Simulation summary

1. RuSr3O6 (space group P2_1/c): constrained RPA (on r²SCAN's bands without spin) Hund's exchange JH of the frontier d bands from constrained RPA 0.21 eV, ratio of the intersite electron-transfer energy cost to the hopping-induced orbital broadening 3.11, U/W (cRPA, frontier d bands) 3.15, on-site Coulomb repulsion U in the frontier d bands from constrained RPA 2.6 eV